formula & symmetry & case & functional & remark & result \\
\hline
(101)-oriented alpha-cristobalite SiO2 with 4.9 Q3 Si-OH surface sites per nm² & - & band of the symmetric Si-O stretch of O bonded to C and Si (mixed with the motion of the slab's own bonds; the lower in wavenumber of 2 such; one mode per cell) at the reacting site after the step O-H* + SiPh(OMe)3 → O-SiPh(OMe)2* + MeOH, cell area 1.6 nm² & r²SCAN+rVV10 & the product may have lower forms & mean length of the stretching bonds 1.639 Å; Cartesian force constant between the bond's two atoms (along the bond) 23.8 eV/Å² \\
one Bi atom on a substrate-free 1H-WSe2 single layer with an isolated Se vacancy in the upper atomic plane of Se & - & - & RPBE on r²SCAN+rVV10 geometries & not checked against measurements & barrier to pass through the sheet from where it lands (from above) 7.40 eV; barrier to pass through the sheet from where it lands (from below) 5.42 eV \\
Na + Bi system (two neutral atoms in free space) & - & energies in the center-of-mass system, classical scattering by the repulsive branch of the lowest state identified & scalar-relativistic MP2 & not checked against measurements & momentum-transfer cross section (at 100 eV) 4.00 Å² \\
ordered Hf0.5Zr0.5O2 & Pc & P in an interstitial position, ordered alloy, lowest-energy configuration along the migration path & DFT (r2SCAN) & a rival form or path lies close; not checked against measurements & lowest principal value of the elastic dipole (positive if it expands the crystal) (charge -1, Fermi level at the valence band top) 10.3 eV; middle principal value of the elastic dipole (positive if it expands the crystal) (charge -1, Fermi level at the valence band top) 26.6 eV; highest principal value of the elastic dipole (positive if it expands the crystal) (charge -1, Fermi level at the valence band top) 33.4 eV \\
TiB2 & P6/mmm & interstitial O, under 1 bar of O2, if no compound forms & PBEsol on rescaled r²SCAN geometries & not checked against measurements & log10 of the solubility in O atoms per host atom (100 °C) -37.6; log10 of the solubility in O atoms per host atom (400 °C) -23.1; log10 of the solubility in O atoms per host atom (800 °C) -16.3 \\
an isolated pair of neutral Ne and Re atoms & - & lowest electronic state found, the interaction energy over the bare nuclei's repulsion & scalar-relativistic r²SCAN & not checked against measurements & screening function (0.25 Å apart) 0.166; screening function (0.3 Å apart) 0.128; screening function (0.35 Å apart) 0.0990; screening function (0.4 Å apart) 0.0783; screening function (0.45 Å apart) 0.0629; screening function (0.5 Å apart) 0.0508 \\
clean CoSi2(111) surface with Si–Co–Si trilayer termination & - & C atom (bonded to 3 F and C; 2.7 Å above the adsorbate-free surface's top heavy atom) of intact adsorbed hexafluoroacetylacetone (enol), adsorption density 0.91 nm⁻² & r²SCAN on r²SCAN+rVV10 geometries & - & Bader charge of C (ground state) 1.85 e; Bader charge of C (with the core hole, counting its charge) 0.85 e; adsorbate's gain of Bader electrons with the core hole (which overstates the charge transfer) 0.61 \\
gas-phase reaction Zr(CH3O)(MeCp)2(CH3) → Zr(MeCp)2(CH3) + CH3O & - & - & RPBE//PBE0-D3(BJ) & not checked against measurements & reaction enthalpy at 298 K 360.2 kJ/mol \\
amorphous In-Zn oxide (In:Zn = 1:2) & - & In atom (with a share of the trapped electrons; neighbours O at 2.17, 2.19, 2.28, 2.28 and 2.41 Å; nearest metal Zn at 2.83 Å; 2.04 Å from the defect) at an O vacancy (charge 0; the missing O was bonded to 2 In and 3 Zn; nearest metals Zn at 2.0 Å, In at 2.0 Å, Zn at 2.1 Å, In at 2.2 Å and Zn at 2.5 Å) & LAK ΔSCF on r²SCAN geometries & not checked against measurements; a learned potential made the glass; it may ionize in a larger cell & core-level In 3d binding-energy shift (relative to its element's mean in the defect-free film) -0.65 eV \\
gas-phase reaction Ru(EtCp)(dmpd) + NH3 → Ru(EtCp)(NH2) + Hdmpd & - & dmpd: 2,4-dimethylpentadienyl & ωB97M(2)//PBE0-D3(BJ) & not checked against measurements; the saddle lies below the separated products; the barrier from the reactants' complex may be much higher & activation enthalpy at 298 K (one step, from separated reactants) 107.9 kJ/mol \\
beta-Si3N4 (0001) (clean surface) & - & surface N atom (bonded to H and 2 Si; 0.3 Å below the adsorbate-free surface's top heavy atom) beside reacted MeOH (split into CH3O (on Si) and H (on N)), adsorption density 0.67 nm⁻² & r²SCAN on r²SCAN+rVV10 geometries & the surface is metastable, as it has a lower form; other products may be lower & Bader charge of N (ground state) -1.97 e; Bader charge of N (with the core hole, counting its charge) -1.56 e \\
gaseous Re(OH) & - & name: hydroxorhenium & ωB97X-D3(BJ) & - & zero-point energy 0.328 eV \\